Computed values

| formula | symmetry | case | functional | remark | result | lab value |
|---|---|---|---|---|---|---|
| CdSb | Pbca | +1.5% biaxial strain in the (001) plane, other dimensions held | DFT (PBE) | - | mean NN distance 2.874 Å; shortest center-to-vertex distance in the Sb coordination polyhedron 2.864 Å; maximum distance from Sb to its first-shell neighbors 3.222 Å | - |
| SnSi5Ge6 | Pm | +3.6% shear strain between [010] and [100] | DFT (PBE) | - | mean NN distance 2.429 Å; shortest center-to-vertex distance in the Ge coordination polyhedron 2.384 Å; maximum distance from Ge to its first-shell neighbors 2.636 Å | - |
| In₅PSb₄ | R3m | shear strain of +2.25% between the [0001] and [1-100] directions | DFT (PBE) | - | mean NN distance 2.779 Å; shortest center-to-vertex distance in the P coordination polyhedron 2.591 Å; maximum distance from P to its first-shell neighbors 2.753 Å | - |
| TiTa | Cmmm | -2.4% strain along [100], no Poisson relaxation | DFT (PBEsol) | - | mean NN distance 2.785 Å; shortest center-to-vertex distance in the Ti coordination polyhedron 2.785 Å; maximum distance from Ti to its first-shell neighbors 2.786 Å | - |
| PtPdSi₂ | Pmn2₁ | +2.4% strain along [100], no Poisson relaxation | DFT (PBEsol) | - | mean NN distance 2.428 Å; shortest center-to-vertex distance in the Pd coordination polyhedron 2.417 Å; maximum distance from Pd to its first-shell neighbors 2.926 Å | - |
| InGaAlP₃ | P3m1 | -2.25% strain along [1-100], no Poisson relaxation | DFT (PBE) | - | mean NN distance 2.392 Å; shortest center-to-vertex distance in the P coordination polyhedron 2.363 Å; maximum distance from P to its first-shell neighbors 2.563 Å | - |
| BaSrCoNiO₅ | Pmmm | (100) plane strained biaxially by -4.5%, remaining dimensions unchanged | DFT (PBE) | - | mean NN distance 2.024 Å; shortest center-to-vertex distance in the Sr coordination polyhedron 2.632 Å; maximum distance from Sr to its first-shell neighbors 2.664 Å | - |
| V₆OsGe | Pm-3 | +3% strain along [110], no Poisson relaxation | DFT (PBE) | - | mean NN distance 2.449 Å; shortest center-to-vertex distance in the Ge coordination polyhedron 2.687 Å; maximum distance from Ge to its first-shell neighbors 2.741 Å | - |
| Al₈Te₃Se₃S₂ | P3m1 | cell parameters taken from Ga₈Te₃Se₃S₂ | PBE+D3(BJ) | - | mean NN distance 2.499 Å; average Al-site bond length (4 nearest neighbors) 2.522 Å | - |
| Ir₂PdNiSi₄ | Pm | shear strain of +3% between the [100] and [010] directions | DFT (PBE) | - | mean NN distance 2.385 Å; shortest center-to-vertex distance in the Si coordination polyhedron 2.354 Å; maximum distance from Si to its first-shell neighbors 2.882 Å | - |
| monoclinic NaOH | - | -3% strain along [100], no Poisson relaxation | DFT (PBE) | - | mean NN distance 1.429 Å; shortest center-to-vertex distance in the Na coordination polyhedron 2.341 Å; maximum distance from Na to its first-shell neighbors 2.415 Å | - |
| ScFeCl₆ | - | two-dimensional crystal, under an in-plane biaxial strain of +2% | DFT (PBEsol) | - | mean NN distance 2.396 Å; vertical distance between the top and bottom atoms 2.761 Å; shortest center-to-vertex distance in the Fe coordination polyhedron 2.384 Å; maximum distance from Fe to its first-shell neighbors 2.384 Å | - |
| MgB₂TiO₆ | R-3 | (11-20) plane strained biaxially by +1.6%, remaining dimensions unchanged | DFT (PBE) | - | mean NN distance 1.529 Å; shortest center-to-vertex distance in the O coordination polyhedron 1.390 Å; maximum distance from O to its first-shell neighbors 1.392 Å | - |
| Ga₂TeS | R-3m | (10-10) plane strained biaxially by +1%, remaining dimensions unchanged | r2SCAN meta-GGA | - | mean NN distance 2.741 Å; shortest center-to-vertex distance in the S coordination polyhedron 2.693 Å; maximum distance from S to its first-shell neighbors 2.716 Å | - |
| FeCoNi₂ | Pmm2 | (001) plane strained biaxially by -3%, remaining dimensions unchanged | DFT (PBEsol) | - | mean NN distance 2.391 Å; shortest center-to-vertex distance in the Co coordination polyhedron 2.391 Å; maximum distance from Co to its first-shell neighbors 2.433 Å | - |
| hcp Zn | - | - | PBE+D3(BJ) | doubtful | mean NN distance 2.629 Å; unit-cell edge length c 4.761 Å | a = 2.66, c = 4.95 Å (hcp) |
| MgO | Fm-3m | +2.4% biaxial strain in the (001) plane, other dimensions held | DFT (PBE) | - | mean NN distance 2.123 Å; shortest center-to-vertex distance in the O coordination polyhedron 2.123 Å; maximum distance from O to its first-shell neighbors 2.174 Å | - |
| InGa₄AlP₆ | R3 | (0001) plane strained biaxially by +2%, remaining dimensions unchanged | DFT (PBEsol) | - | mean NN distance 2.397 Å; shortest center-to-vertex distance in the Ga coordination polyhedron 2.374 Å; maximum distance from Ga to its first-shell neighbors 2.429 Å | - |
| SrInVO4 | I4mm | on the lattice of SrInCrO4 | r2SCAN meta-GGA | - | mean NN distance 1.998 Å; average V-site bond length (6 nearest neighbors) 1.900 Å | - |
| TiO2 | Pbcn | on the lattice of GeO2 | DFT (PBEsol) | - | mean NN distance 1.831 Å; average Ti-site bond length (6 nearest neighbors) 1.911 Å | - |
| WMoN₂ | P3m1 | shear strain of +3% between the [1-100] and [11-20] directions | r2SCAN meta-GGA | - | mean NN distance 2.150 Å; shortest center-to-vertex distance in the W coordination polyhedron 2.115 Å; maximum distance from W to its first-shell neighbors 2.264 Å | - |
| HgGa₂S₄ | I-4 | cell parameters taken from HgGa₂Se₄ | r2SCAN meta-GGA | - | mean NN distance 2.376 Å; average S-site bond length (3 nearest neighbors) 2.438 Å | - |
| ZB InP | - | shear strain of +2.4% between the [110] and [001] directions | DFT (PBE) | - | mean NN distance 2.570 Å; shortest center-to-vertex distance in the P coordination polyhedron 2.570 Å; maximum distance from P to its first-shell neighbors 2.591 Å | - |
| WSnS4 | P-6m2 | +2.4% biaxial strain in the (0001) plane, other dimensions held | PBE+D3(BJ) | - | mean NN distance 2.526 Å; shortest center-to-vertex distance in the S coordination polyhedron 2.481 Å; maximum distance from S to its first-shell neighbors 2.572 Å | - |
| K₂TaBiO₆ | P4/mmm | cell parameters taken from K₂TaNbO₆ | r2SCAN meta-GGA | - | mean NN distance 2.141 Å; average Bi-site bond length (6 nearest neighbors) 2.018 Å | - |
| wurtzite AlN | P63mc | +1.12% shear strain between [1-100] and [0001] | DFT (PBEsol) | - | mean NN distance 1.890 Å; shortest center-to-vertex distance in the N coordination polyhedron 1.889 Å; maximum distance from N to its first-shell neighbors 1.904 Å | - |
| Ge₄SSe₂Te | Pm | +2% strain along [100], no Poisson relaxation | rev-vdW-DF2 | - | mean NN distance 2.558 Å; shortest center-to-vertex distance in the S coordination polyhedron 2.412 Å; maximum distance from S to its first-shell neighbors 2.518 Å | - |
| ScInN₂ | C2/m | +2.4% strain along [001], no Poisson relaxation | DFT (PBE) | - | mean NN distance 2.293 Å; shortest center-to-vertex distance in the Sc coordination polyhedron 2.261 Å; maximum distance from Sc to its first-shell neighbors 2.345 Å | - |
| CuFeOSe | P4/nmm | cell parameters taken from CuFeOS | rev-vdW-DF2 | - | mean NN distance 2.217 Å; average Se-site bond length (4 nearest neighbors) 2.417 Å | - |
| Sb2Se3 | Pnma | -1.5% uniaxial strain along [001], other dimensions held | PBE+D3(BJ) | - | mean NN distance 2.697 Å; shortest center-to-vertex distance in the Se coordination polyhedron 2.648 Å; maximum distance from Se to its first-shell neighbors 2.783 Å | - |
| TiSSe | - | two-dimensional crystal | DFT (PBEsol) | - | mean NN distance 2.436 Å; vertical distance between the top and bottom atoms 3.156 Å; a 3.406 Å; unit cell dimension b 5.915 Å; average Ti-site bond length (6 nearest neighbors) 2.470 Å | - |
| Co3PtNi4Si4 | Pm | +3.6% shear strain between [010] and [100] | DFT (PBE) | - | mean NN distance 2.306 Å; shortest center-to-vertex distance in the Ni coordination polyhedron 2.316 Å; maximum distance from Ni to its first-shell neighbors 2.815 Å | - |